{"formula": "InLa3Mg3Pd2", "sg": "P-62m", "xc": "r²SCAN", "imaginary part of the interband dielectric function at 3 eV": 9.9, "imaginary part of the interband dielectric function at 5 eV": 6.5}